PBE run on orthorhombic PdCoNi5AgIn4 in No. 25 finished: electronic density of states near the Fermi level (within about 0.4 eV) = 0.848 states/eV per atom, degree of spin polarisation around E_F = -16.28 %, maximum site-projected spin moment = 0.925 Bohr magnetons